compound & space group & case & functional & remark & lattice thermal conductivity in r2SCAN+U with dispersion forces at 300 K in the best direction [W/(m K)] & mean lattice thermal conductivity with one isotope of each element at 300 K by the Boltzmann equation in r2SCAN+U [W/(m K)] & lattice thermal conductivity along a at 300 K by the Boltzmann equation in r2SCAN+U [W/(m K)] & lattice thermal conductivity along b at 300 K by the Boltzmann equation in r2SCAN+U [W/(m K)] & lattice thermal conductivity along c at 300 K by the Boltzmann equation in r2SCAN+U [W/(m K)] \\
\hline
Mg2VI6 & C2/m & temperature: 300 & r²SCAN+U+rVV10 & without scattering by spins & 4.5 & 2.92 & 1.94 & 4.46 & 1.60 \\